Computed values

With SevenNet-l3i5 (machine-learned potential), we obtain for Mg4S2SeTe (space group I-42m) a bulk modulus of 44 GPa.